MACE-MPA-0 (machine-learned potential) run on Fe₂CrCSn (P4/mmm) finished: mean atomic volume = 12.0 Å³ per atom
DFT (r2SCAN) run on In3GaP2Bi2 (Amm2) finished: mean atomic volume = 30.1 Å³ per atom